Computed values

When the (11-20) Mg2 Se2 Te3 Zn3 surface (#160) (film thickness 6.4 Å) is calculated with PBEsol, the ionization energy is 5.42 eV.

We ran HSE06 on the (11-20) surface plane of potassium iridium fluoride KIrF6 (#166) (film thickness 15.2 Å) and found that its ionization energy is 8.51 eV.

When the (110) double perovskite CaHe2ZrF6 surface (film thickness 6.0 Å) is calculated with r2SCAN+D3(BJ)-ATM, the ionization energy is 9.49 eV.

When the (010) surface plane of yttrium molybdenum nitride YMoN3 (#11) (film thickness 5.4 Å) is calculated with LDA, the ionization energy is 4.15 eV.

When the (001) surface plane of sodium rhenium oxide NaReO4 (#88) (film thickness 11.5 Å) is calculated with LDA, the ionization energy is 8.34 eV.

When the (010) surface plane of magnesium zinc oxide MgZn2O3 (#9) (film thickness 9.6 Å) is calculated with BEEF-vdW, the ionization energy is 5.87 eV.

When the (100) Cu2 Ga1 In1 Se2 Te2 surface (#5) (film thickness 8.8 Å) is calculated with r2SCAN, the ionization energy is 4.78 eV.

We ran r2SCAN+rVV10 on a sheet of AsSe2 (C2/m) (1 layer) and found that its ionization energy is 5.18 eV.

When a two-dimensional crystal of gallium chloride GaCl (#12) (number of layers: 3) is calculated with r2SCAN+D4, the ionization energy is 4.85 eV.

When the (100) ordered Ga0.4Al0.6P surface (#5) (film thickness 4.3 Å) is calculated with r2SCAN, the ionization energy is 5.84 eV.

When the (010) Ba1 Br2 Hg1 O2 Pb1 surface (#8) (film thickness 8.2 Å) is calculated with r2SCAN, the ionization energy is 5.45 eV.

When the (110) surface plane of aluminum selenide Al2Se3 (#44) (film thickness 14.5 Å) is calculated with PBEsol, the ionization energy is 6.23 eV.